Simulation summary

Zr3TiZn4 (P4/mmm); r2SCAN + spin-orbit coupling; m_L(Ti) with spins along the c direction: -0.005 μ_B; Ti orbital moment for magnetization along the b axis: -0.013 μ_B
Ir2Rh9Fe (P4/mmm); r2SCAN + spin-orbit coupling; orbital moment per Fe atom (M ∥ a): 0.055 μ_B; Fe orbital moment for magnetization along the b axis: 0.057 μ_B
ordered HfCoIrGa0.5Al0.5 (P-4m2); r2SCAN + spin-orbit coupling; m_L(Co) with spins along the c direction: 0.044 μ_B; m_L(Ir) with spins along the c direction: 0.024 μ_B; orbital moment per Co atom (M ∥ a): 0.043 μ_B; orbital moment per Ir atom (M ∥ a): 0.008 μ_B
TiMnMg2N4 (P2/m); r2SCAN + spin-orbit coupling; Mn orbital moment for magnetization along the b axis: -0.009 μ_B; orbital moment of Mn with magnetisation in the [0.08 0 1] direction: -0.011 μ_B
V2MnBaO8 (C2/m); r2SCAN + spin-orbit coupling; orbital moment of Mn with magnetisation in the [−0.47 0 1] direction: -0.017 μ_B; orbital magnetic moment of manganese with spins along [302]: -0.017 μ_B
Co6WTa (P-6m2); r2SCAN + spin-orbit coupling; m_L(W) with spins along the c direction: -0.003 μ_B; orbital magnetic moment of tantalum with spins along [120]: -0.002 μ_B; orbital magnetic moment of tungsten with spins along [120]: 0.009 μ_B
Rh2FeScSb2 (Pmn2_1); r2SCAN + spin-orbit coupling; orbital moment per Sc atom (M ∥ a): -0.007 μ_B; m_L(Sc) with spins along the c direction: -0.007 μ_B; m_L(Fe) with spins along the c direction: 0.076 μ_B
ScMnNiP2 (I-4m2); r2SCAN + spin-orbit coupling; m_L(Mn) with spins along the c direction: 0.010 μ_B; orbital moment per Mn atom (M ∥ a): 0.011 μ_B
Sc2Co2Sn (Immm); r2SCAN + spin-orbit coupling; Sc orbital moment for magnetization along the b axis: -0.012 μ_B; Sn orbital moment for magnetization along the b axis: 0.002 μ_B
GaCoFe4 (P4/mmm); r2SCAN + spin-orbit coupling; m_L(Ga) with spins along the c direction: -0.003 μ_B; orbital moment per Ga atom (M ∥ a): -0.002 μ_B
Cu2MnSnSe3S (Cm); r2SCAN + spin-orbit coupling; orbital moment of Mn with magnetisation in the [0.66 0.03 1] direction: 0.011 μ_B; orbital moment of Mn with magnetisation in the [0.19 1 −0.16] direction: 0.009 μ_B
antiperovskite IrMn3N (Pm-3m); r2SCAN + spin-orbit coupling; m_L(Mn) with spins along the c direction: 0.036 μ_B; m_L(Ir) with spins along the c direction: -0.003 μ_B; orbital moment per Mn atom (M ∥ a): 0.035 μ_B